Compound	Space group	System	Functional	Remark	Result
α-quartz SiO2	P3221	interstitial Si, charge +4, atom: Si with 4 O at 1.56 to 1.75 Å and 1 Si at 2.62 Å, part of the defect	DFT (r2SCAN)	-	Bader charge of Si (ground state) 3.20 e; change in the Bader charge of Si (from the perfect crystal) -0.03 e
unpassivated silicon (100) in the p(2×2) tilted-dimer structure	-	surface Si atom (bonded to 3 Si, and to Si of the adsorbate; 0.3 Å below the adsorbate-free surface's top heavy atom) beside reacted SiF4 (split into F3Si (on Si) and F (on Si)), at a coverage of 0.85/nm²	r2SCAN on r2SCAN+rVV10 geometries	other products may be lower	Bader charge of Si (ground state) 0.34 e; Bader charge of Si (with the core hole, counting its charge) -1.51 e